Calculations on NH$_{2}$ adsorbed on the clean anatase TiO$_{2}$(001) surface (non-dissociative adsorption, θ = 0.78 nm⁻²) with rev-vdW-DF2//r2SCAN+rVV10 (remark: not checked against measurements; the real surface's reconstruction is left out; the surface is metastable, as it has a lower form; a bond of the surface opens) yield an adsorption energy E$_{ads}$ (negative = exothermic) of -1.67 eV.